an O vacancy near the interface of amorphous HfO2 on monolayer WS2, 1.1 Å into the amorphous HfO2 from interface 1 by r2SCAN+rVV10 (remark: one site in one model; shallow levels aren't counted; the defect moves or rebonds away from this site; a lower structure may be missing) => energetically favored charge state across the whole bandgap of monolayer (ML) WS2 2 e